Computed values

aqueous [Hf(C6H5O3)(OH)5]²⁻, octahedral, singlet, ligand bound by 1 phenolic O; ligand, in any protonation state: maltolate; B3LYP-D4/C-PCM with 12 explicit outer waters; mean bond length from Hf to the ligand's phenolic O: 2.157 Å; mean Hf–O(hydroxo) distance: 2.108 Å; hydrogen-bond number NHB (donor: solute, acceptor: outer waters): 3; number of solute–outer water hydrogen bonds with the solute as acceptor: 10